Calculated properties

LaAu3Ga2 in C2/m by DFT-r2SCAN → 4s-projected electron count per Ga site in the occupied bands 1.3, occupied Ga 4s band center relative to the Fermi level -6.60 eV, 4p-projected electron count per Ga site in the occupied bands 2.4, occupied Ga 4p band center relative to the Fermi level -3.26 eV
tetragonal CrMn2Rh9 in P4/mmm, No. 123 by DFT-r2SCAN → 3d-projected electron count per Cr site in the occupied bands 4.9, occupied Cr 3d band center relative to the Fermi level -2.33 eV, 3d-projected electron count per Mn site in the occupied bands 5.5, occupied Mn 3d band center relative to the Fermi level -2.80 eV, 4d-projected electron count per Rh site in the occupied bands 8.2, occupied Rh 4d band center relative to the Fermi level -2.90 eV
trigonal Nb3VSn2C2 in P3m1, No. 156 by DFT-r2SCAN → 5p-projected electron count per Sn site in the occupied bands 2.7, occupied Sn 5p band center relative to the Fermi level -3.70 eV, 2p-projected electron count per C site in the occupied bands 3.2, occupied C 2p band center relative to the Fermi level -4.68 eV
trigonal Sr3TiNb2O9 in P-3m1, No. 164 by r2SCAN+U → 3d-projected electron count per Ti site in the occupied bands 2.1, occupied Ti 3d band center relative to the Fermi level -5.13 eV, 4d-projected electron count per Nb site in the occupied bands 2.9, occupied Nb 4d band center relative to the Fermi level -6.03 eV, 2p-projected electron count per O site in the occupied bands 5.0, occupied O 2p band center relative to the Fermi level -5.82 eV
orthorhombic YBi2IrO8 in Cmmm, No. 65 by DFT-r2SCAN → 4d-projected electron count per Y site in the occupied bands 1.1, occupied Y 4d band center relative to the Fermi level -3.84 eV, 6s-projected electron count per Bi site in the occupied bands 1.5, occupied Bi 6s band center relative to the Fermi level -8.95 eV, 6p-projected electron count per Bi site in the occupied bands 1.2, occupied Bi 6p band center relative to the Fermi level -4.96 eV
monoclinic Cs3CeU2S6 in C2/m, No. 12 by r2SCAN+rVV10 → 5f-projected electron count per U site in the occupied bands 3.1, VBM-referenced center of mass of the occupied U 5f partial DOS -0.33 eV, 3p-projected electron count per S site in the occupied bands 4.8, VBM-referenced center of mass of the occupied S 3p partial DOS -3.64 eV
orthorhombic Zn2Sn in Imm2, No. 44 by DFT-r2SCAN → 3d-projected electron count per Zn site in the occupied bands 10, occupied Zn 3d band center relative to the Fermi level -7.88 eV, 5s-projected electron count per Sn site in the occupied bands 1.8, occupied Sn 5s band center relative to the Fermi level -7.15 eV, 5p-projected electron count per Sn site in the occupied bands 3.3, occupied Sn 5p band center relative to the Fermi level -3.00 eV
orthorhombic LuSeAt in Pmmn, No. 59 by r2SCAN+rVV10 → 5d-projected electron count per Lu site in the occupied bands 1.9, 4f-projected electron count per Lu site in the occupied bands 14, VBM-referenced center of mass of the occupied Lu 4f partial DOS -4.59 eV, 4p-projected electron count per Se site in the occupied bands 4.7, VBM-referenced center of mass of the occupied Se 4p partial DOS -2.34 eV, 6p-projected electron count per At site in the occupied bands 5.2
tetragonal Zr2PdCu3In2 in P-4m2, No. 115 by DFT-r2SCAN → 4d-projected electron count per Zr site in the occupied bands 3.2, occupied Zr 4d band center relative to the Fermi level -2.59 eV, 4d-projected electron count per Pd site in the occupied bands 9.2, occupied Pd 4d band center relative to the Fermi level -3.74 eV, 3d-projected electron count per Cu site in the occupied bands 9.7, occupied Cu 3d band center relative to the Fermi level -3.53 eV
monoclinic La2CuSi2 in C2/m, No. 12 by DFT-r2SCAN → 5d-projected electron count per La site in the occupied bands 2.2, occupied La 5d band center relative to the Fermi level -2.15 eV, 4f-projected electron count per La site in the occupied bands 0.2, occupied La 4f band center relative to the Fermi level -1.69 eV, 3d-projected electron count per Cu site in the occupied bands 9.7, occupied Cu 3d band center relative to the Fermi level -3.43 eV
tetragonal Cs4PoSe in P4/mmm, No. 123 by r2SCAN+rVV10 → 5p-projected electron count per Cs site in the occupied bands 6.0, VBM-referenced center of mass of the occupied Cs 5p partial DOS -8.63 eV, 6p-projected electron count per Po site in the occupied bands 5.3, VBM-referenced center of mass of the occupied Po 6p partial DOS -0.28 eV, 4p-projected electron count per Se site in the occupied bands 5.4, VBM-referenced center of mass of the occupied Se 4p partial DOS -0.37 eV
triclinic C21H14N2OS in P-1, No. 2 by r2SCAN+rVV10 → 2p-projected electron count per N site in the occupied bands 3.5, VBM-referenced center of mass of the occupied N 2p partial DOS -4.16 eV, 3p-projected electron count per S site in the occupied bands 3.7, VBM-referenced center of mass of the occupied S 3p partial DOS -3.51 eV
tetragonal CrMn5Fe2 in I4/mmm, No. 139 by DFT-r2SCAN → 3d-projected electron count per Cr site in the occupied bands 5.0, occupied Cr 3d band center relative to the Fermi level -2.79 eV, 3d-projected electron count per Mn site in the occupied bands 5.7, occupied Mn 3d band center relative to the Fermi level -3.02 eV, 3d-projected electron count per Fe site in the occupied bands 6.8, occupied Fe 3d band center relative to the Fermi level -2.33 eV
orthorhombic BaPdAs2 in Cmcm, No. 63 by DFT-r2SCAN → 4p-projected electron count per As site in the occupied bands 3.9, occupied As 4p band center relative to the Fermi level -2.99 eV
tetragonal SrPdZnGe2 in I-4m2, No. 119 by DFT-r2SCAN → 4d-projected electron count per Pd site in the occupied bands 9.4, occupied Pd 4d band center relative to the Fermi level -3.20 eV, 3d-projected electron count per Zn site in the occupied bands 10, occupied Zn 3d band center relative to the Fermi level -7.56 eV, 4s-projected electron count per Ge site in the occupied bands 1.6, occupied Ge 4s band center relative to the Fermi level -8.73 eV
orthorhombic CaCd3O4 in Cmmm, No. 65 by DFT-r2SCAN → 4d-projected electron count per Cd site in the occupied bands 9.9, VBM-referenced center of mass of the occupied Cd 4d partial DOS -6.81 eV, 2p-projected electron count per O site in the occupied bands 5.3, VBM-referenced center of mass of the occupied O 2p partial DOS -2.02 eV
rhombohedral RbYSe2 in R-3m, No. 166 by r2SCAN+rVV10 → 4p-projected electron count per Rb site in the occupied bands 6.0, VBM-referenced center of mass of the occupied Rb 4p partial DOS -10.48 eV, 4d-projected electron count per Y site in the occupied bands 1.7, 4p-projected electron count per Se site in the occupied bands 4.9, VBM-referenced center of mass of the occupied Se 4p partial DOS -1.51 eV
monoclinic C19H17BrO2 in P2_1, No. 4 by r2SCAN+rVV10 → 2p-projected electron count per C site in the occupied bands 2.8, VBM-referenced center of mass of the occupied C 2p partial DOS -4.35 eV, 1s-projected electron count per H site in the occupied bands 0.7, VBM-referenced center of mass of the occupied H 1s partial DOS -4.95 eV, 2p-projected electron count per O site in the occupied bands 4.5, VBM-referenced center of mass of the occupied O 2p partial DOS -3.57 eV
triclinic C6H14S2Te in P-1, No. 2 by r2SCAN+rVV10 → 5p-projected electron count per Te site in the occupied bands 3.8, VBM-referenced center of mass of the occupied Te 5p partial DOS -1.91 eV, 3p-projected electron count per S site in the occupied bands 4.3, VBM-referenced center of mass of the occupied S 3p partial DOS -2.28 eV
tetragonal Sr2CuAu4Ge3 in P-4m2, No. 115 by DFT-r2SCAN → 4p-projected electron count per Ge site in the occupied bands 3.4, occupied Ge 4p band center relative to the Fermi level -3.18 eV
hexagonal ScAl3 in P6_3/mmc, No. 194 by DFT-r2SCAN → 3d-projected electron count per Sc site in the occupied bands 2.2, occupied Sc 3d band center relative to the Fermi level -2.08 eV, 3p-projected electron count per Al site in the occupied bands 2.2, occupied Al 3p band center relative to the Fermi level -3.69 eV
monoclinic Rb2TlSb in P2_1/m, No. 11 by r2SCAN+rVV10 → 4p-projected electron count per Rb site in the occupied bands 6.0, VBM-referenced center of mass of the occupied Rb 4p partial DOS -12.14 eV, 6s-projected electron count per Tl site in the occupied bands 1.7, VBM-referenced center of mass of the occupied Tl 6s partial DOS -5.93 eV, 6p-projected electron count per Tl site in the occupied bands 1.8, 5s-projected electron count per Sb site in the occupied bands 1.7
tetragonal HfMnIn5 in P4/mmm, No. 123 by DFT-r2SCAN → 5p-projected electron count per In site in the occupied bands 2.1, occupied In 5p band center relative to the Fermi level -3.70 eV
monoclinic La4C2N5 in C2/m, No. 12 by DFT-r2SCAN → 2p-projected electron count per N site in the occupied bands 3.8, occupied N 2p band center relative to the Fermi level -4.20 eV
Sr6RhZn in Amm2 by DFT-r2SCAN → 4d-projected electron count per Rh site in the occupied bands 9.1, occupied Rh 4d band center relative to the Fermi level -1.87 eV, 3d-projected electron count per Zn site in the occupied bands 10, occupied Zn 3d band center relative to the Fermi level -7.23 eV
hexagonal Sc5Pd3 in P6_3/mcm, No. 193 by DFT-r2SCAN → 3d-projected electron count per Sc site in the occupied bands 1.8, occupied Sc 3d band center relative to the Fermi level -1.75 eV, 4d-projected electron count per Pd site in the occupied bands 9.3, occupied Pd 4d band center relative to the Fermi level -3.80 eV
monoclinic Cs2Ag2NpTe4 in C2/m, No. 12 by r2SCAN+rVV10 → 5p-projected electron count per Cs site in the occupied bands 6.0, VBM-referenced center of mass of the occupied Cs 5p partial DOS -8.86 eV, 4d-projected electron count per Ag site in the occupied bands 9.9, VBM-referenced center of mass of the occupied Ag 4d partial DOS -4.00 eV, 6d-projected electron count per Np site in the occupied bands 2.3, 5f-projected electron count per Np site in the occupied bands 4.0
orthorhombic MgZrAgSn in Pmmm, No. 47 by DFT-r2SCAN → 4d-projected electron count per Zr site in the occupied bands 3.5, occupied Zr 4d band center relative to the Fermi level -1.94 eV, 4d-projected electron count per Ag site in the occupied bands 9.8, occupied Ag 4d band center relative to the Fermi level -5.21 eV, 5s-projected electron count per Sn site in the occupied bands 1.5, occupied Sn 5s band center relative to the Fermi level -8.03 eV
Y3Cu2Ge3 in Cmcm by DFT-r2SCAN → 4d-projected electron count per Y site in the occupied bands 2.1, occupied Y 4d band center relative to the Fermi level -2.43 eV, 3d-projected electron count per Cu site in the occupied bands 9.7, occupied Cu 3d band center relative to the Fermi level -3.56 eV, 4s-projected electron count per Ge site in the occupied bands 1.4, occupied Ge 4s band center relative to the Fermi level -8.96 eV
hexagonal SmIrIn in P-62m, No. 189 by DFT-r2SCAN → 5d-projected electron count per Sm site in the occupied bands 2.1, occupied Sm 5d band center relative to the Fermi level -2.56 eV, 5d-projected electron count per Ir site in the occupied bands 8.2, occupied Ir 5d band center relative to the Fermi level -2.27 eV, 5s-projected electron count per In site in the occupied bands 1.1, occupied In 5s band center relative to the Fermi level -6.00 eV
rhombohedral Sc4AgGaAl2 in R-3m, No. 166 by DFT-r2SCAN → 3d-projected electron count per Sc site in the occupied bands 1.9, occupied Sc 3d band center relative to the Fermi level -1.80 eV, 4d-projected electron count per Ag site in the occupied bands 9.7, occupied Ag 4d band center relative to the Fermi level -5.27 eV, 4s-projected electron count per Ga site in the occupied bands 1.2, occupied Ga 4s band center relative to the Fermi level -6.73 eV
monoclinic K2Pa2NpSe6 in C2/m, No. 12 by r2SCAN+rVV10 → 3p-projected electron count per K site in the occupied bands 6.0, VBM-referenced center of mass of the occupied K 3p partial DOS -15.20 eV, 6d-projected electron count per Pa site in the occupied bands 2.3, 5f-projected electron count per Pa site in the occupied bands 1.9, VBM-referenced center of mass of the occupied Pa 5f partial DOS -1.00 eV, 6d-projected electron count per Np site in the occupied bands 1.9